We ran diffusion Monte Carlo on cohesion (with LDA's fixed nodes) on Cs6Ba2CaI12 [R-3, No. 148] and found that its E_coh (DMC) is 3.22 eV atom⁻¹.
We ran r²SCAN on Mg2B5 [C2/m, No. 12] and found that its net magnetization is 0.0 Bohr magnetons per atom.